Computed values

Hf3Se4 (space group P63/m, #176) was studied in r2SCAN meta-GGA, where its ħω_p (intraband, unscreened) equals 2.03 eV, its minimum Drude plasma frequency over polarization directions equals 1.72 eV, its lowest plasmon energy equals 19.76 eV, its αs (opaque sample) equals 56 %, its luminous transmittance T_lum for a 10 nm thin film equals 60 % and its spectral extent of optical hyperbolicity equals 0.00 eV.

Within r2SCAN meta-GGA, Nb14IrGa (space group Cmmm, #65) is found to have a ħω_p (intraband, unscreened) of 4.69 eV, a minimum Drude plasma frequency over polarization directions of 3.97 eV, a lowest plasmon energy of 11.83 eV, a −ε1/ε2 at 633 nm of 0.36, an αs (opaque sample) of 32 % and a luminous transmittance T_lum for a 10 nm thin film of 18 %.

CaPt4Au (space group F-43m, #216) was studied in r2SCAN meta-GGA, where its ħω_p (intraband, unscreened) equals 4.69 eV, its −ε1/ε2 at 633 nm equals 0.28, its αs (opaque sample) equals 35 %, its luminous transmittance T_lum for a 10 nm thin film equals 25 % and its absorptive part ε2 of the interband dielectric function averaged from 800 to 2500 nm equals 42.

Within r2SCAN meta-GGA, Sc2NiSi (space group P21/m, #11) is found to have a ħω_p (intraband, unscreened) of 1.92 eV, a minimum Drude plasma frequency over polarization directions of 0.88 eV, a lowest plasmon energy of 15.12 eV, a −ε1/ε2 at 633 nm of 0.09, an αs (opaque sample) of 44 % and a luminous transmittance T_lum for a 10 nm thin film of 27 %.

Y2PSe (space group I41/amd) was studied in r2SCAN meta-GGA, where its ħω_p (intraband, unscreened) equals 4.61 eV, its minimum Drude plasma frequency over polarization directions equals 3.85 eV, its lowest plasmon energy equals 1.77 eV, its photon-energy span of the clear window above the plasmon equals 0.44 eV, its αs (opaque sample) equals 51 % and its luminous transmittance T_lum for a 10 nm thin film equals 79 %.

Within r2SCAN meta-GGA, Gd3CCl3 (space group I4132, #214) is found to have a ħω_p (intraband, unscreened) of 1.52 eV, a lowest plasmon energy of 12.95 eV, an αs (opaque sample) of 68 %, a luminous transmittance T_lum for a 10 nm thin film of 68 % and an absorptive part ε2 of the interband dielectric function averaged from 800 to 2500 nm of 13.

Within r2SCAN meta-GGA, LaRh2Zn2 (space group I4/mmm) is found to have a ħω_p (intraband, unscreened) of 4.14 eV, a minimum Drude plasma frequency over polarization directions of 3.66 eV, a lowest plasmon energy of 10.92 eV, a −ε1/ε2 at 633 nm of 0.06, an αs (opaque sample) of 43 % and a luminous transmittance T_lum for a 10 nm thin film of 23 %.

MnRh3Ga4 (space group P4/mmm, #123) was studied in r2SCAN meta-GGA, where its ħω_p (intraband, unscreened) equals 4.10 eV, its minimum Drude plasma frequency over polarization directions equals 3.98 eV, its lowest plasmon energy equals 19.05 eV, its αs (opaque sample) equals 44 %, its luminous transmittance T_lum for a 10 nm thin film equals 28 % and its spectral extent of optical hyperbolicity equals 0.00 eV.

HfNbAu (space group P4/nmm, #129) was studied in r2SCAN meta-GGA, where its ħω_p (intraband, unscreened) equals 4.69 eV, its minimum Drude plasma frequency over polarization directions equals 3.71 eV, its lowest plasmon energy equals 12.21 eV, its αs (opaque sample) equals 45 %, its luminous transmittance T_lum for a 10 nm thin film equals 22 % and its spectral extent of optical hyperbolicity equals 0.00 eV.

Within r2SCAN meta-GGA, TiPd5Cu2 (space group Pbam) is found to have a ħω_p (intraband, unscreened) of 3.79 eV, a minimum Drude plasma frequency over polarization directions of 2.94 eV, a lowest plasmon energy of 8.29 eV, a −ε1/ε2 at 633 nm of 0.35, an αs (opaque sample) of 33 % and a luminous transmittance T_lum for a 10 nm thin film of 15 %.

Ni9Zn2Sn (space group P4/mmm, #123) was studied in r2SCAN meta-GGA, where its ħω_p (intraband, unscreened) equals 4.01 eV, its minimum Drude plasma frequency over polarization directions equals 3.59 eV, its lowest plasmon energy equals 14.71 eV, its −ε1/ε2 at 633 nm equals 0.56, its αs (opaque sample) equals 32 % and its luminous transmittance T_lum for a 10 nm thin film equals 23 %.

Y4AuS3 (space group Cmmm) was studied in r2SCAN meta-GGA, where its ħω_p (intraband, unscreened) equals 3.27 eV, its minimum Drude plasma frequency over polarization directions equals 2.91 eV, its lowest plasmon energy equals 12.89 eV, its −ε1/ε2 at 633 nm equals 0.12, its αs (opaque sample) equals 49 % and its luminous transmittance T_lum for a 10 nm thin film equals 44 %.

Within r2SCAN meta-GGA, NbVWMo3 (space group P21/m, #11) is found to have a ħω_p (intraband, unscreened) of 6.72 eV, a minimum Drude plasma frequency over polarization directions of 6.37 eV, a lowest plasmon energy of 11.31 eV, a −ε1/ε2 at 633 nm of 0.07, an αs (opaque sample) of 34 % and a luminous transmittance T_lum for a 10 nm thin film of 15 %.

TiIrSi (space group P-62m) was studied in r2SCAN meta-GGA, where its ħω_p (intraband, unscreened) equals 2.34 eV, its minimum Drude plasma frequency over polarization directions equals 1.88 eV, its lowest plasmon energy equals 9.02 eV, its αs (opaque sample) equals 47 %, its luminous transmittance T_lum for a 10 nm thin film equals 22 % and its spectral extent of optical hyperbolicity equals 0.00 eV.

MgNi6As4 (space group P-6m2, #187) was studied in r2SCAN meta-GGA, where its ħω_p (intraband, unscreened) equals 3.56 eV, its minimum Drude plasma frequency over polarization directions equals 3.17 eV, its lowest plasmon energy equals 19.14 eV, its −ε1/ε2 at 633 nm equals 0.02, its αs (opaque sample) equals 43 % and its luminous transmittance T_lum for a 10 nm thin film equals 33 %.

Gd3ZrO (space group Pm-3m, #221) was studied in r2SCAN meta-GGA, where its ħω_p (intraband, unscreened) equals 2.15 eV, its lowest plasmon energy equals 12.66 eV, its −ε1/ε2 at 633 nm equals 0.16, its αs (opaque sample) equals 42 %, its luminous transmittance T_lum for a 10 nm thin film equals 28 % and its absorptive part ε2 of the interband dielectric function averaged from 800 to 2500 nm equals 37.

Sc2Si3 (space group Fdd2, #43) was studied in r2SCAN meta-GGA, where its ħω_p (intraband, unscreened) equals 2.98 eV, its minimum Drude plasma frequency over polarization directions equals 2.48 eV, its lowest plasmon energy equals 17.26 eV, its αs (opaque sample) equals 41 %, its luminous transmittance T_lum for a 10 nm thin film equals 18 % and its spectral extent of optical hyperbolicity equals 0.00 eV.

Within r2SCAN meta-GGA, AgZn8Ga6 (space group R-3) is found to have a ħω_p (intraband, unscreened) of 6.14 eV, a minimum Drude plasma frequency over polarization directions of 6.08 eV, a lowest plasmon energy of 12.83 eV, a −ε1/ε2 at 633 nm of 1.4, an αs (opaque sample) of 15 % and a luminous transmittance T_lum for a 10 nm thin film of 10 %.

Hf2MnRh (space group Fm-3m, #225) was studied in r2SCAN meta-GGA, where its ħω_p (intraband, unscreened) equals 2.56 eV, its lowest plasmon energy equals 13.76 eV, its αs (opaque sample) equals 44 %, its luminous transmittance T_lum for a 10 nm thin film equals 21 % and its absorptive part ε2 of the interband dielectric function averaged from 800 to 2500 nm equals 38.

Within r2SCAN meta-GGA, Hf3Al3C5 (space group P63/mmc, #194) is found to have a ħω_p (intraband, unscreened) of 3.64 eV, a minimum Drude plasma frequency over polarization directions of 0.55 eV, a lowest plasmon energy of 1.20 eV, an interband absorption edge of 1.41 eV, a photon-energy span of the clear window above the plasmon of 0.21 eV and an αs (opaque sample) of 59 %.

Sr2Ru2P2N (space group C2/m, #12) was studied in r2SCAN meta-GGA, where its ħω_p (intraband, unscreened) equals 3.19 eV, its minimum Drude plasma frequency over polarization directions equals 1.86 eV, its lowest plasmon energy equals 15.64 eV, its αs (opaque sample) equals 52 %, its luminous transmittance T_lum for a 10 nm thin film equals 37 % and its spectral extent of optical hyperbolicity equals 0.00 eV.

Within r2SCAN+rVV10, La4GeSbS2 (space group P2/m, #10) is found to have a ħω_p (intraband, unscreened) of 3.13 eV, a minimum Drude plasma frequency over polarization directions of 3.06 eV, a lowest plasmon energy of 11.44 eV, an αs (opaque sample) of 66 %, a luminous transmittance T_lum for a 10 nm thin film of 50 % and a spectral extent of optical hyperbolicity of 0.00 eV.

Within r2SCAN meta-GGA, La2Rh4Sn3As (space group P-4m2, #115) is found to have a ħω_p (intraband, unscreened) of 3.54 eV, a minimum Drude plasma frequency over polarization directions of 2.44 eV, a lowest plasmon energy of 12.12 eV, an αs (opaque sample) of 45 %, a luminous transmittance T_lum for a 10 nm thin film of 32 % and a spectral extent of optical hyperbolicity of 0.00 eV.

NiRhPt6 (space group P4/mmm, #123) was studied in r2SCAN meta-GGA, where its ħω_p (intraband, unscreened) equals 6.32 eV, its minimum Drude plasma frequency over polarization directions equals 5.77 eV, its −ε1/ε2 at 633 nm equals 0.74, its αs (opaque sample) equals 22 %, its luminous transmittance T_lum for a 10 nm thin film equals 15 % and its spectral extent of optical hyperbolicity equals 0.00 eV.